Simulation summary

| crystal | space group | case | method | result |
|---|---|---|---|---|
| KCuHfS₃ | Cmcm | gap: HSE06, wavelength: 589, thickness: 500 | r2SCAN | theoretical Kane energy of the transition across the least direct gap 0.12 eV |
| RbKP3 | Fmmm | - | r²SCAN+rVV10 | theoretical Kane energy of the transition across the least direct gap 0.03 eV |
| Hg3Ta2O2F8 | P21/c | - | r²SCAN+rVV10 | theoretical Kane energy of the transition across the least direct gap 3.91 eV |
| KCuTiS₃ | Pnma | - | r2SCAN | theoretical Kane energy of the transition across the least direct gap 0.00 eV |
| InZrCl₄F | C2/m | - | r²SCAN+rVV10 | theoretical Kane energy of the transition across the least direct gap 0.05 eV |
| Sr2MgH6 | P-3m1 | - | r2SCAN | theoretical Kane energy of the transition across the least direct gap 0.00 eV; theoretical height of the onset of absorption above the band gap 0.60 eV |
| ScOCl | Pmmn | - | r²SCAN+rVV10 | theoretical Kane energy of the transition across the least direct gap 0.60 eV |
| LiMg₂TcN₄ | Cmc2₁ | - | r2SCAN | theoretical Kane energy of the transition across the least direct gap 0.21 eV |
| Li₃LaSbP | P2/m | - | r2SCAN | theoretical Kane energy of the transition across the least direct gap 0.95 eV |
| Cu₂MoTe₄ | I4̄2m | - | r²SCAN+rVV10 | theoretical Kane energy of the transition across the least direct gap 0.39 eV |
| rutile TiO₂ | - | gap: HSE06, wavelength: 589, thickness: 500 | r²SCAN+rVV10 | theoretical Kane energy of the transition across the least direct gap 0.00 eV |
| α-SnS | Pnma | - | r2SCAN | theoretical Kane energy of the transition across the least direct gap 2.71 eV; theoretical height of the onset of absorption above the band gap 0.29 eV |
| NbSbO4 | Cc | - | r2SCAN | theoretical Kane energy of the transition across the least direct gap 0.04 eV |
| K₃BN₂ | Pnnm | - | r²SCAN+rVV10 | theoretical Kane energy of the transition across the least direct gap 0.00 eV |
| AgBa₂PF₂ | P6₃/mmc | - | r2SCAN | theoretical Kane energy of the transition across the least direct gap 1.81 eV |
| AsCl5 | Pmmn | - | r2SCAN | theoretical Kane energy of the transition across the least direct gap 0.00 eV |
| Na2SnSb2 | I-42d | - | r²SCAN+rVV10 | theoretical Kane energy of the transition across the least direct gap 2.45 eV; theoretical height of the onset of absorption above the band gap 0.11 eV |
| ordered Rb₀.₅Na₀.₅Br₃ | P2/m | - | r2SCAN | theoretical Kane energy of the transition across the least direct gap 0.47 eV |
| InNbO3 | I41md | - | r2SCAN | theoretical Kane energy of the transition across the least direct gap 0.83 eV |
| ordered SnTe₀.₅Se₀.₅ | R3m | - | r2SCAN | theoretical Kane energy of the transition across the least direct gap 1.83 eV |
| In₂ZrBr₆ | I4/m | - | r²SCAN+rVV10 | theoretical Kane energy of the transition across the least direct gap 0.17 eV |
| inverse spinel MgIn₂S₄ | Imma | - | r2SCAN | theoretical Kane energy of the transition across the least direct gap 1.98 eV; theoretical height of the onset of absorption above the band gap 0.22 eV |
| SrMg₂N₂ | P3̄m1 | - | r2SCAN | theoretical Kane energy of the transition across the least direct gap 8.59 eV |
| CsNi2Te3 | P-3m1 | - | r²SCAN+rVV10 | theoretical Kane energy of the transition across the least direct gap 0.42 eV; theoretical height of the onset of absorption above the band gap 0.20 eV |